1. Ba24MnSn7O40 (space group I-4, no. 82), (110)-oriented surface: DFT (r2SCAN) surface energy 0.66 J/m²